DFT results

| Formula | Symmetry | Case | Functional | Remark | Result | experimental value |
|---|---|---|---|---|---|---|
| Li3Cl2Br | C2/m | Te_Br, 1 of 5 replaced | HSE06@PBE | - | calculated widest DOS gap near the Fermi level EF 3.617 eV; calculated energy separation between the highest filled and lowest empty states 1.577 eV; total spin magnetic moment of the cell 1 μB; maximum local spin moment 0.317 μB | - |
| Hg3STe2 | P3m1 | (11-20) face, film 4.5 angstroms in thickness | PBEsol | - | E_vac − E_CBM 3.9 eV | - |
| zinc-blende Si0.5Ge0.5 | F-43m | - | PET-OMAD-S (machine-learned potential) | - | K0 77 GPa | - |
| ordered Hf0.75Zr0.25O2 | I-42m | neutral v_O (next to 1 Hf and 1 Zr), 24-atom host supercell, chemical potentials taken from the elemental phases | TPSS | doubtful: it includes the strain energy of another functional's geometry | formation energy 6.1 eV | - |
| ordered MgSn0.25Si0.75N2 | P3m1 | - | MACE-MPA-0 (machine-learned potential) | - | heat of formation -0.8 eV per atom | - |
| VMo4 | Fmmm | (010) face, film 8.9 angstroms in thickness | PBE | - | average nearest-neighbor distance ⟨dNN⟩ 2.632 Å; z_max − z_min of the slab's atomic positions 6.574 Å; minimum atomic pair distance r_min 2.621 Å | - |
| Hf2ZrSe3Te3 | Cm | - | LDA | - | N(E) within ~0.2 eV of EF 0.239 states/eV per atom | - |
| Hf3TiS8 | P2/m | - | r²SCAN+D3(BJ) | - | average layer-to-layer distance 5.819 Å | - |
| ordered Zn0.5Hg0.5Se0.5Te0.5 | R3m | (11-20) face, film 8.8 angstroms in thickness | PBE | - | E_vac − E_CBM 4.3 eV | - |
| ordered TlBr0.75Cl0.25 | Pm-3m | - | PW91 | - | mean atomic volume 37 Å^3/atom | - |
| ordered Cd0.2Zn0.8S | R3m | - | RPBE | - | directional harmonic mean hole mass ⟨1/mh*⟩⁻¹ 0.577 mₑ | - |
| LaBa2TaO6 | C2/m | (010) face, film 9.1 angstroms in thickness | PW91 | doubtful: it includes the strain energy of another functional's geometry | surface energy σ 1.2 J m⁻² | - |
| Na2TaNbO6 | R3 | - | PBE | - | electron band mass 0.72 mₑ | - |
| silicon carbide | Pmma | - | r²SCAN+rVV10 | doubtful: it includes the strain energy of another functional's geometry | heat of formation 0.1 eV per atom | SiC (cubic, F-43m): formation enthalpy -65 kJ/mol |
| bcc niobium | - | (110) face, film 9.3 angstroms in thickness | MACE-MPA-0 (machine-learned potential) | - | surface energy σ 2.0 J m⁻² | Nb (Im-3m): mean surface energy 2.21 J/m² (at melting point, in vacuum, zero creep) |
| HfSnSiGeO8 | I-4m2 | neutral v_O (3-fold site), cell size N_atoms = 24 | r2SCAN | - | maximum atomic displacement in the host lattice 0.381 Å | - |